Formula, Symmetry, Method, E_f [eV atom⁻¹]
Ni4Pd13Sn3, P4mm, DFT-r2SCAN, -0.28